{"compound": "HfV2H4", "space_group": "I41/a", "system": "relaxed using the r2SCAN functional", "method": "LAK + Boltzmann transport with a constant mean free path", "remark": "not checked against measurements", "transverse orbital magnetoresistance ratio averaged over three axes for field times mean free path of 100 T nm [%]": 1.4, "transverse orbital magnetoresistance ratio averaged over three axes for field times mean free path of 1000 T nm [%]": 40, "longitudinal orbital magnetoresistance Δρ/ρ at Bℓ = 100 T nm, averaged over three axes [%]": 0.91, "longitudinal orbital magnetoresistance Δρ/ρ at Bℓ = 1000 T nm, averaged over three axes [%]": 18}
{"compound": "a-Si3N4 with 4.3 NH2/nm² and 4.3 NH/nm²", "system": "reaction N-H* + Hf(MeCp)2Me(OMe) → N-Hf(MeCp)2Me* + MeOH (Hf(MeCp)2Me(OMe) = methoxo(methyl)bis(methylcyclopentadienyl)hafnium) at a full inhibitor layer of acetylacetone (enol) (bound by Hacac + NH2* → C5H7O2* + NH3; 3.4 per nm²), less one molecule per cell,, cell footprint 1.16 nm²", "method": "r²SCAN+rVV10", "remark": "not checked against measurements; a higher saddle may lie on the way; a spectator ligand has slipped on or left its metal; its edge-sharing tetrahedra may be unusually reactive; one patch of a glass that a learned potential made; the slab has a lower form", "transition-state energy referenced to the reactants at infinite separation [eV]": 2.49, "transition-state energy relative to the adsorbed state [eV]": 3.41, "ΔE‡ shift of the TS level by the inhibitor (inhibited − uninhibited, best site on each) [eV]": 2.57}
{"compound": "H-decorated O vacancy near the interface of amorphous SiO2 on amorphous InGaZnO4", "system": "within non-crystalline SiO2, 0.3 Å from interface no. 1", "method": "DFT-r2SCAN", "remark": "one site in one model; the passivant doesn't stay bonded at the defect; its depth differs with its charge; the same calculation in HSE06 missed its lab check", "thermodynamic transition level ε(+3/+1) relative to the valence band maximum of amorphous InGaZnO4 [eV]": 1.12}
{"compound": "MeSO3H adsorbed on 4H-SiC(0001), with one OH on each top Si atom", "system": "not dissociated, surface concentration 1.02E14 cm-2", "method": "rev-vdW-DF2//r²SCAN+rVV10", "remark": "not checked against measurements; an idealized termination", "E_ads (negative for stable adsorption) [eV]": -0.71}
{"compound": "HfO2 (polar orthorhombic Pca2₁) doped with Al on 6.25% of the cation sublattice and charge-balanced by vacancies on 1.56% of O sites", "system": "ε = +1% (biaxial), (111) film, Hf30Al2O63 SQS supercell, uniform P reversal, oxygen moving across the cation planes via a Pbcm structure", "method": "r²SCAN+rVV10", "average anion displacement during polarization switching, measured against the cations [Å]": 0.767, "Z* of an anion averaged over its travel [e]": -2.03}
{"compound": "2H-tungsten disulfide", "system": "calcium substitutional on tungsten", "method": "DFT-HSE06", "most positive stable charge state [e]": 0.00, "q_min (lowest stable charge state) [e]": -2}
{"compound": "a-InZnO (In:Zn = 1:1)", "system": "Zn atom (bonded to 4 O; 2.52 Å from the defect) at interstitial H (charge -1; as a hydroxyl; nearest metals Zn at 2.5 Å, Zn at 2.5 Å, Zn at 2.6 Å, In at 2.6 Å and In at 2.6 Å)", "method": "HSE06 on r²SCAN geometries", "remark": "such values missed their lab check; a learned potential made the glass; metals trap two of the electrons, and in HSE06 such forms are almost never as stable as charge +1", "⁶⁷Zn quadrupolar coupling constant C_Q [MHz]": 16.8}
{"compound": "the reaction HF* → F* + H* on Rh(111) precovered with 13.9 F per nm²", "system": "1.01 nm² cell", "method": "rev-vdW-DF2", "remark": "this method missed its lab check on clean surfaces' barriers; the top lies below the separated reactants or products", "transition-state energy relative to the gas-phase reactant [eV]": 2.25, "ETS(covered) − ETS(clean), both relative to the gas phase [eV]": 1.86}
{"compound": "germanium", "system": "hydrogen interstitial, q = +1, no scattering by free electrons or holes", "method": "r²SCAN + T-matrix and Boltzmann transport", "remark": "this method missed its lab check on dopants that give free carriers; rough, as an atom is too loosely held to be harmonic", "defect density threshold for 10% suppression of κph at T = 300 K [cm⁻³]": 6.5e+19}
{"compound": "OH-terminated amorphous SiO2 (4.1 OH nm⁻²)", "system": "band of the antisymmetric N-C stretch of CH3 bonded to N (mixed with the skeletal bend at Si bonded to C, two N and O; rock of CH3 bonded to N; one mode per cell) at the reacting site after the step O-H* + SiMe2(NMe2)2 → O-SiMe(NMe2)2* + CH4, cell covering 1.5 square nanometres", "method": "rev-vdW-DF2", "remark": "not checked against measurements; one small patch, and a learned potential made the glass; the product may have lower forms", "absolute IR intensity A per cell (E-field perpendicular to the surface) [km/mol]": 9.4}
{"compound": "amorphous InGaZnO4 of low density (5.24 g/cm³)", "system": "O atom (of a hydroxyl; neighbours Zn at 2.11 Å (which has 4 O), In at 2.28 Å (6 O), In at 2.37 Å (6 O); H at 0.975 Å; 0.97 Å from the defect) at interstitial H (charge +1; as a hydroxyl; nearest metals Zn at 2.5 Å, Zn at 2.5 Å, In at 2.8 Å, In at 2.8 Å and Ga at 2.9 Å)", "method": "LAK on r²SCAN geometries", "remark": "such values missed their lab check; a learned potential made the glass; includes a lasting rearrangement of the glass", "nuclear quadrupole coupling constant C_Q of ¹⁷O [MHz]": -6.24, "η (EFG)": 0.35}
{"compound": "a-InGaO (In:Ga = 3:1)", "system": "O atom (bonded to 2 In and 1 Ga; to 3 In and 1 Ga without the defect; 1.94 Å from the defect) at an O vacancy (charge +2; the missing O was bonded to 4 In; nearest metals In at 2.0 Å, In at 2.2 Å, In at 2.3 Å, In at 3.0 Å and Ga at 3.2 Å)", "method": "DFT-r2SCAN", "remark": "not checked against measurements; a learned potential made the glass; without the cell's charged background, about 0.2 eV higher per unit of positive charge; with the core hole its sign may differ", "initial-state O 1s core-level binding energy shift relative to the O average in the defect-free film [eV]": 0.42, "initial-state ΔBE(O 1s) vs. the same atom without the defect [eV]": 0.38}
{"compound": "fluorinated monoclinic HfO2 (001) slab, 7.6 bridging F per nm², 0.9 O per nm² replaced by 2 F each", "system": "simulation cell with a 1.05 nm² cross-section parallel to the surface", "method": "r²SCAN+rVV10", "remark": "a rebuilt layer, which a real surface needn't reach; the starting surface has a lower form", "VBM position of the slab on the absolute vacuum scale [eV]": -8.34, "vacuum-aligned CBM energy of the slab [eV]": -3.58}
{"compound": "second intermediate in the aqueous cleavage of the Si-N bond of SiH3-NHSiH3 (a cluster model of hydrogen-rich nitride or polysilazane) by F⁻", "system": "3 further explicit waters, etchant at 1 mol/L, associative path; at this point: adduct", "method": "ωB97M-V/SMD//B3LYP-D4", "Wiberg index of the scissile Si–N bond to the leaving group": 0.39, "IAO charge on the central Si atom [e]": 1.03, "IAO charge q(N) of the leaving atom [e]": -0.97, "new-bond Si–F Wiberg index": 0.45}
{"compound": "native oxide of tungsten, modeled as amorphous WO3 with 4.1 OH per nm²", "system": "H2O adsorbed on a full inhibitor layer of acetic acid (bound by AcOH + OH* → C2H3O2* + H2O; 3.4 per nm²), lateral cell area 1.46 nm², under 10 Pa of gas", "method": "transition-state theory on r²SCAN+rVV10", "remark": "this method missed its lab check on layers' densities and losses; one patch of a glass that a learned potential made", "log10 of the equilibrium fractional coverage by the intact molecule at 250 °C, ignoring reactions": -4.4}
{"compound": "amorphous In-Ga oxide (In:Ga = 1:2)", "system": "Ga atom (bonded to 4 O; 3.00 Å from the defect) at interstitial H (charge -1; as a hydroxyl; nearest metals In at 2.6 Å, In at 2.8 Å, Ga at 2.9 Å, Ga at 3.0 Å and Ga at 3.4 Å)", "method": "DFT-r2SCAN", "remark": "such values missed their lab check; a learned potential made the glass; metals trap two of the electrons, and in HSE06 such forms are almost never as stable as charge +1", "⁷¹Ga QCC (C_Q) [MHz]": 20.8, "η (EFG)": 0.71}
{"compound": "the gas-phase reaction Al(CH3O)Cl2 → Al(CH3O)Cl + Cl", "method": "a collision-limit estimate on ωB97M-V//PBE0-D3(BJ) with Lindemann falloff", "remark": "not checked against measurements", "log10(k_max / s⁻¹) at 300 °C in 100 Pa N2, with k_max an upper bound on the rate constant": -28.4}
{"compound": "Pt(MeCp)Me3 adsorbed on bare Si(100), with buckled dimers (p(2×2))", "system": "coverage 0.85 per nm², reacted: split into PtC8H13 (on Si) and CH3 (on Si), 4 Pt-C bonds opened", "method": "RPBE-D3//r²SCAN+rVV10", "remark": "the same calculation in r2SCAN+rVV10 missed its lab check; other products may be lower", "reactive adsorption energy from the gas (negative if exothermic) [eV]": -3.73}
{"compound": "single Sb atom on free-standing monolayer 1H-MoSe2 with a V_MoSe3 vacancy complex (one Mo and three neighbouring Se, cut from the upper face)", "method": "RPBE on r²SCAN+rVV10 geometries", "remark": "the same calculation in r2SCAN+rVV10 missed its lab check", "E_ads at the most favorable site, referenced to the isolated atom, positive for binding [eV]": 1.98, "penetration transition-state energy vs. free atom [eV]": -1.17, "energy at the most stable site relative to an adatom on the pristine sheet [eV]": -2.05, "transition-state energy for passing through the sheet, relative to an adatom on the pristine sheet [eV]": -1.25}
{"compound": "monoclinic (P21/c) HfO2 with Al on 12.5% of the cation sites and Ta on 12.5% of the cation sites", "system": "stress-free, one quasi-random Hf24Al4Ta4O64 cell", "method": "DFT (LDA)", "mean static dielectric constant at fixed strain": 18.4, "smallest principal component of the clamped static dielectric tensor": 15.2, "median principal value of the static relative permittivity tensor, constant strain": 19.2, "maximum principal static dielectric constant, strain-clamped": 20.7}
{"compound": "B-tantalum pentoxide", "system": "antimony substitutional on tantalum", "method": "DFT-HSE06", "remark": "a charge may not be stable; the carriers may be the host's own", "most positive stable charge state [e]": 2}
{"compound": "Si-C bond breaking in the Si(OH)3-CH(SiH3)2 model cluster for SiC or SiCO (etch species: OH⁻, solvent: water)", "system": "associative pathway, 3 additional explicit waters, etchant concentration 1 mol/L", "method": "B3LYP-D4/C-PCM", "remark": "this method missed its lab check", "ΔG(lower → upper point) at T = 25 °C using the barrier-determining pair from ωB97M-V [kJ/mol]": 100.8}
{"compound": "gas-phase reaction Rh(EtCp)(CO)2 + H2 → RhH(CO)2 + EtCpH", "method": "transition-state theory on r²SCAN-D4//PBE0-D3(BJ)", "remark": "not checked against measurements; the saddle lies below the separated products; oxidative addition wasn't searched", "base-10 logarithm of the per-molecule reaction rate in s⁻¹ at 200 °C and p(co-reactant) = 100 Pa": -11.0, "base-10 logarithm of the per-molecule reaction rate in s⁻¹ at 300 °C and p(co-reactant) = 100 Pa": -8.4, "base-10 logarithm of the per-molecule reaction rate in s⁻¹ at 400 °C and p(co-reactant) = 100 Pa": -6.6}
{"compound": "α-Al2O3", "space_group": "R-3c", "system": "Hf on Al's site, charge 0, spin 1/2, about C3 symmetry, nucleus: Al with 6 O at 1.84 to 1.97 Å, 3.62 Å from the atom with the most spin, mean of 3 alike", "method": "DFT-HSE06", "remark": "the isotropic part lacks core polarization", "isotropic component of the aluminum-27 hyperfine interaction [MHz]": 2.65, "²⁷Al dipolar hyperfine coupling b (A∥ = a_iso + 2b) [MHz]": 0.30}
{"compound": "gas-phase reaction AuMe3(PF3) → AuMe3 + PF3", "method": "ωB97M-V//PBE0-D3(BJ)", "remark": "this method missed its lab check", "reaction enthalpy for bond cleavage at 298 K [kJ/mol]": 107.5, "free energy change ΔG for the reaction at 298 K, 1 bar [kJ/mol]": 59, "free energy change ΔG for the reaction at 500 K, 1 bar [kJ/mol]": 25, "free energy change ΔG for the reaction at 700 K, 1 bar [kJ/mol]": -8}
{"compound": "aqueous cleavage of the Si-N bond of Si(NHSiH3)3-NH2 (a cluster model of silicon nitride) by water (helped by NH4⁺)", "system": "associative pathway, 3 additional explicit waters, etchant concentration 1 mol/L", "method": "ωB97M-V/SMD//B3LYP-D4", "remark": "this method missed its lab check; the change with temperature is unreliable; the vibrations don't confirm a saddle; ωB97M-V's Si-N barriers are far below those from measured etch rates", "maximum Gibbs energy rise from the reactants or any minimum to a later transition state at 80 °C [kJ/mol]": 68.2, "log10 of the Eyring rate constant per bond (s⁻¹) at 80 °C and 1 M etchant": 2.8}
{"compound": "gas-phase oxidative addition MoCp(CO)(NO) + CH3OH → MoH(CH3O)Cp(CO)(NO)", "method": "PW6B95-D3(BJ)//ωB97X-D3(BJ) (ωB97X-V for some structures)", "remark": "the same calculation in ωB97M-V missed its lab check on activation energies", "activation enthalpy at 298 K relative to the separated reactants on the singlet surface [kJ/mol]": -3.4}
{"compound": "clean Si-Co-Si trilayer-terminated CoSi2(111)", "system": "Cl atom (bonded to Si and Co of the surface) of reacted SiMeCl3 (split into CH3Cl2Si (on Co and Si) and Cl (on Co and Si)), surface coverage 0.91 nm⁻²", "method": "PBEsol ΔSCF on r²SCAN+rVV10 geometries", "remark": "not checked against measurements; other products may be lower", "core-level Cl 2p3/2 binding-energy shift (relative to Cl bonded to Si in gaseous SiMeCl3, after adding the adsorbate-free surface's work function) [eV]": -2.13}
{"compound": "non-crystalline In2O3", "system": "O atom (bonded to 3 In; 2.58 Å from the defect) at interstitial H (charge -1; as H on metal; nearest metals In at 2.0 Å, In at 2.0 Å, In at 2.6 Å, In at 2.8 Å and In at 3.4 Å)", "method": "LAK on r²SCAN geometries", "remark": "such values missed their lab check; a learned potential made the glass; usually not the lowest form at this charge", "nuclear quadrupole coupling constant C_Q of ¹⁷O [MHz]": 4.64}
{"compound": "the aqueous cleavage of the Si-O bond of Si(OSiH3)2Cl-OSiH3 (a cluster model of SiO2) by OH⁻", "system": "3 further explicit waters, etchant at 1 mol/L, associative path", "method": "PBE0-D3(BJ)/SMD//B3LYP-D4", "remark": "this method missed its lab check", "complexation free energy at 25 °C (reactant complex minus separated reactants) [kJ/mol]": 45.4, "ΔG at 25 °C from the separated reactants to the first transition state (Si–O bond formation with hydrogen transfer) [kJ/mol]": 66.0, "G_rel of the intermediate (adduct, 25 °C, separated reactants as reference) [kJ/mol]": -2.5, "G_rel of transition state 2 (H transfer and Si–O bond rupture, 25 °C, zero at the isolated reactants) [kJ/mol]": 36.9, "ΔG of the product complex vs. separated reactants (25 °C) [kJ/mol]": -20.8}
{"compound": "Σ11 (113) symmetrical tilt grain boundary with a [1-10] tilt axis in body-centered cubic tungsten", "method": "RPBE", "remark": "the same calculation in r2SCAN missed its lab check", "γGB [J/m²]": 2.298}
{"compound": "gaseous NiCl2(NMe3)⁻", "system": "anion of: dichloro(trimethylamine)nickel", "method": "ωB97M-V//ωB97X-D3(BJ)", "spin multiplicity of the ground state": 2}